First-principles data

With DFT (PBEsol), we obtain for Re3Fe7Ni2Pd2 (space group P4mm, No. 99) a formation energy from the elements of 0.1 eV per atom.
Calculations on YSc2As3 (space group I4/mmm, No. 139) with DFT (r2SCAN) yield a formation energy from the elements of -1.7 eV per atom.
With MS-B86bl, we obtain for K2GeI6 (space group I4/m, No. 87) a formation energy from the elements of -0.8 eV per atom.
With WC, we obtain for AuSnSb (space group P213) (remark: doubtful: it includes the strain energy of another functional's geometry) a formation energy from the elements of -0.2 eV per atom.